{"compound": "LiAgClBr", "space_group": "P3m1", "system": "(10-10) plane strained biaxially by +3%", "method": "PBE+D3(BJ)", "remark": "without LO-TO splitting", "highest-frequency Γ mode without LO–TO splitting [cm^-1]": 309}
{"compound": "Ca2SnO4", "space_group": "Pbam", "system": "-1% uniaxial strain along [001]", "method": "rigid-ion Morse (force field)", "remark": "without LO-TO splitting", "highest-frequency Γ mode without LO–TO splitting [cm^-1]": 726}
{"compound": "gamma-indium monoselenide", "method": "PBE+D4", "remark": "without LO-TO splitting", "highest-frequency Γ mode without LO–TO splitting [cm^-1]": 224, "experimental value": "highest zone-centre phonon = 225 cm⁻¹ (γ (3R), single crystal, A1 nonpolar mode, Raman scattering)"}
{"compound": "Al4PN2Sb", "space_group": "P3m1", "method": "SevenNet-0 (machine-learned potential)", "remark": "without LO-TO splitting", "highest-frequency Γ mode without LO–TO splitting [cm^-1]": 652}
{"compound": "In2B3Al3N8", "space_group": "Pm", "method": "PET-OMat-S (machine-learned potential)", "remark": "without LO-TO splitting", "highest-frequency Γ mode without LO–TO splitting [cm^-1]": 1049}
{"compound": "GaAlIn2P3As", "space_group": "Cm", "method": "PET-OMat-S (machine-learned potential)", "remark": "without LO-TO splitting", "highest-frequency Γ mode without LO–TO splitting [cm^-1]": 409}
{"compound": "Sc4ZnCdO8", "space_group": "F-43m", "system": "fixed CdZnIn4O8 cell", "method": "PBEsol", "remark": "without LO-TO splitting", "highest-frequency Γ mode without LO–TO splitting [cm^-1]": 582}
{"compound": "Al2NP", "space_group": "P3m1", "system": "+6.75% shear strain between [0001] and [1-100]", "method": "r2SCAN", "remark": "without LO-TO splitting", "highest-frequency Γ mode without LO–TO splitting [cm^-1]": 665}